Calculated properties

crystal & space group & theory & magnetization M [Bohr magnetons per atom] \\
\hline
tetragonal CoPt$_2$Zn & P4mm, No. 99 & AM05+SOC & 0.45 \\